First-principles data

Compound & Symmetry & Case & Theory & Remark & Substitution energy [eV] \\
\hline
cubic RhCoZnGa & F-43m & substitutional Pb impurity at the Ga site (Pb_Ga), sublattice concentration 1/8 & BEEF-vdW & - & 2.1 \\
double perovskite tricalcium tellurate & - & substitutional As impurity at the O site (As_O) (site 2 of 3), sublattice concentration 1/24 & DFT-PBEsol & - & 6.8 \\
hexagonal Hf6NiSi2 & P-62m & substitutional Al impurity at the Si site (Al_Si), sublattice concentration 1/6 & SG4 & doubtful: it includes the strain energy of another functional's geometry & 1.3 \\
magnesium monoxide & - & substitutional Hf impurity at the Mg site (Hf_Mg), sublattice concentration 1/27 & BEEF-vdW & doubtful: it includes the strain energy of another functional's geometry & 4.8 \\
monoclinic ordered CdS0.75Te0.25 & Pm & substitutional Tl impurity at the Cd site (Tl_Cd) (site 2 of 4), sublattice concentration 1/16 & DFT-PBEsol & - & 1.2 \\
monoclinic Pt2AgB & P21/m & substitutional Zn impurity at the Ag site (Zn_Ag), sublattice concentration 1/8 & PET-OMAD-S (machine-learned potential) & - & -0.6 \\
RuN2 & Pnnm & In substituting for Ru, 1 in 8 & DFT-r2SCAN & - & 0.8 \\
rhombohedral tricalcium tungstate & R-3 & substitutional vanadium impurity at the W site (site 1 of 2), sublattice concentration 1/4 & DFT-HSE06 & doubtful: it includes the strain energy of another functional's geometry & 2.9 \\
tetragonal Al2WO6 & P42/mnm & substitutional vanadium impurity at the W site, sublattice concentration 1/4 & DFT-r2SCAN & doubtful & 1.9 \\
trigonal Na3Ba3SbBi2 & P31m & substitutional Rb impurity at the Ba site (Rb_Ba), sublattice concentration 1/9 & DFT-r2SCAN & - & 1.9 \\
Ba2InGa3Ge4 & P-4m2 & Zn substituting for In, 1 in 4 & DFT-r2SCAN & doubtful & -0.2 \\
trigonal Hf3Zr3IrSb2 & P31m & substitutional Mn impurity at the Zr site (Mn_Zr), sublattice concentration 1/9 & DFT-PBEsol & - & 2.3 \\
Mo3SnS6Se2 & P3m1 & As substituting for S (site 2 of 6), 1 in 18 & r2SCAN+rVV10 & - & 1.7 \\
monoclinic Pd5Ge & C2/m & substitutional Pt impurity at the Pd site (Pt_Pd) (next to 2 Ge and 9 Pd), sublattice concentration 1/30 & DFT-r2SCAN & - & 0.1 \\
beta1-Cu3Al & - & substitutional Mg impurity at the Cu site (Mg_Cu) (next to 4 Al and 4 Cu), sublattice concentration 1/24 & MACE-MPA-0 (machine-learned potential) & - & 0.6 \\
BaZnP2O7 & P-1 & Rb substituting for Ba, 1 in 4 & MACE-MPA-0 (machine-learned potential) & - & 3.9 \\
orthorhombic CaIr2Sn2 & Cmme & substitutional Sr impurity at the Ca site (Sr_Ca), sublattice concentration 1/6 & DFT-r2SCAN & - & -0.1 \\
tetragonal Ba2CuWO6 & I4/mmm & substitutional Cl impurity at the O site (Cl_O) (5-fold site), sublattice concentration 1/24 & DFT-r2SCAN & - & 1.8 \\
Ti2TaAlC2 & P-3m1 & N substituting for C (next to 3 Ta and 3 Ti), 1 in 16 & SOGGA11 & doubtful & -0.7 \\
trigonal SnPt3S4Se4 & P-3m1 & substitutional Cl impurity at the S site (Cl_S) (site 1 of 2), sublattice concentration 1/16 & HSE06+D3(BJ) & doubtful: it includes the strain energy of another functional's geometry & 1.1 \\
1T-titanium disulphide & - & substitutional Sb impurity at the S site (Sb_S), sublattice concentration 1/18 & HSE06+D3(BJ) & - & 2.7 \\
W3RhB3 & Cmcm & C substituting for B (next to 2 B), 1 in 18 & PET-OMAD-S (machine-learned potential) & - & 2.3 \\
ramsdellite-type titanium(IV) oxide & - & substitutional Pt impurity at the Ti site (Pt_Ti), sublattice concentration 1/8 & DFT-HSE06 & - & 8.3 \\
K2ScRuO6 & Fm-3m & Ca substituting for Sc, 1 in 4 & DFT-HSE06 & doubtful: it includes the strain energy of another functional's geometry & 3.4 \\